Computed values

At the DFT (PBEsol) level, W ad-cluster of 3 atoms on Al(111) (lowest-energy structure found, unreacted with the surface) (remark: the same calculation in r2SCAN+rVV10 missed its lab check) shows an Eb/n relative to isolated adatoms (positive = attractive) of 1.79 eV, an E_f/atom, referenced to the bulk metal of 2.69 eV and a binding energy per atom relative to free atoms (positive = bound) of 6.45 eV.